{"compound": "MgO", "space_group": "P3m1, trigonal", "method": "r²SCAN + SOC", "valence-band spin splitting [meV]": 0.00, "spin-orbit-induced spin splitting in the conduction band [meV]": 0.00}
{"compound": "KGaCl3", "space_group": "P2_1/c, monoclinic", "method": "r²SCAN + SOC", "valence-band spin splitting [meV]": 0.00, "linear-in-k valence-band spin-splitting parameter [eV Å]": 0.00, "spin-orbit-induced spin splitting in the conduction band [meV]": 0.00, "conduction-band spin-splitting constant α [eV Å]": 0.00}
{"compound": "Ba3As2P4O16", "space_group": "C2/c, monoclinic", "method": "r²SCAN + SOC", "valence-band spin splitting [meV]": 0.00, "linear-in-k valence-band spin-splitting parameter [eV Å]": 0.00, "spin-orbit-induced spin splitting in the conduction band [meV]": 0.00, "conduction-band spin-splitting constant α [eV Å]": 0.00}
{"compound": "Ca4NBr5", "space_group": "C2/m, monoclinic", "method": "r²SCAN + SOC", "valence-band spin splitting [meV]": 0.00, "linear-in-k valence-band spin-splitting parameter [eV Å]": 0.00, "spin-orbit-induced spin splitting in the conduction band [meV]": 0.00, "conduction-band spin-splitting constant α [eV Å]": 0.00}
{"compound": "CsLiTl2Br8", "space_group": "R32, rhombohedral", "method": "r²SCAN + SOC", "valence-band spin splitting [meV]": 11, "linear-in-k valence-band spin-splitting parameter [eV Å]": 0.11, "spin-orbit-induced spin splitting in the conduction band [meV]": 0.00}
{"compound": "PdGeTe3", "space_group": "C2/m", "method": "r²SCAN + SOC", "valence-band spin splitting [meV]": 0.00, "linear-in-k valence-band spin-splitting parameter [eV Å]": 0.00, "spin-orbit-induced spin splitting in the conduction band [meV]": 0.00, "conduction-band spin-splitting constant α [eV Å]": 0.00}
{"compound": "K3InI4", "space_group": "Cmmm, orthorhombic", "method": "r²SCAN + SOC", "valence-band spin splitting [meV]": 0.00, "linear-in-k valence-band spin-splitting parameter [eV Å]": 0.00, "spin-orbit-induced spin splitting in the conduction band [meV]": 0.00, "conduction-band spin-splitting constant α [eV Å]": 0.00}
{"compound": "CrO2F2", "space_group": "P2_1/c, monoclinic", "method": "r²SCAN + SOC", "valence-band spin splitting [meV]": 0.00, "linear-in-k valence-band spin-splitting parameter [eV Å]": 0.00, "spin-orbit-induced spin splitting in the conduction band [meV]": 0.00, "conduction-band spin-splitting constant α [eV Å]": 0.00}
{"compound": "C13H7Cl2FO2", "space_group": "P2_1, monoclinic", "method": "r²SCAN + SOC", "valence-band spin splitting [meV]": 0.00, "spin-orbit-induced spin splitting in the conduction band [meV]": 0.00}
{"compound": "CsRbSr2As2", "space_group": "P4mm, tetragonal", "method": "r²SCAN + SOC", "valence-band spin splitting [meV]": 0.00, "spin-orbit-induced spin splitting in the conduction band [meV]": 0.00}
{"compound": "Ca3P4O13", "space_group": "C2/c, monoclinic", "method": "r²SCAN + SOC", "valence-band spin splitting [meV]": 0.00, "linear-in-k valence-band spin-splitting parameter [eV Å]": 0.00, "spin-orbit-induced spin splitting in the conduction band [meV]": 0.00, "conduction-band spin-splitting constant α [eV Å]": 0.00}
{"compound": "AcBiPa2O8", "space_group": "Pmmm", "method": "r²SCAN + SOC", "valence-band spin splitting [meV]": 0.00, "linear-in-k valence-band spin-splitting parameter [eV Å]": 0.00, "spin-orbit-induced spin splitting in the conduction band [meV]": 0.00, "conduction-band spin-splitting constant α [eV Å]": 0.00}
{"compound": "Ac3Mg2VO9", "space_group": "P-3m1, trigonal", "method": "r²SCAN + SOC", "valence-band spin splitting [meV]": 0.00, "linear-in-k valence-band spin-splitting parameter [eV Å]": 0.00, "spin-orbit-induced spin splitting in the conduction band [meV]": 0.00, "conduction-band spin-splitting constant α [eV Å]": 0.00}
{"compound": "Cs2Rb3Br3F2", "space_group": "I4/mmm, tetragonal", "method": "r²SCAN + SOC", "valence-band spin splitting [meV]": 0.00, "linear-in-k valence-band spin-splitting parameter [eV Å]": 0.00, "spin-orbit-induced spin splitting in the conduction band [meV]": 0.00, "conduction-band spin-splitting constant α [eV Å]": 0.00}
{"compound": "Sr2TeSe5", "space_group": "P21212", "method": "r²SCAN + SOC", "valence-band spin splitting [meV]": 5, "spin-orbit-induced spin splitting in the conduction band [meV]": 23, "conduction-band spin-splitting constant α [eV Å]": 0.19}
{"compound": "AgTaF6", "space_group": "R-3, rhombohedral", "method": "r²SCAN + SOC", "valence-band spin splitting [meV]": 0.00, "linear-in-k valence-band spin-splitting parameter [eV Å]": 0.00, "spin-orbit-induced spin splitting in the conduction band [meV]": 0.00, "conduction-band spin-splitting constant α [eV Å]": 0.00}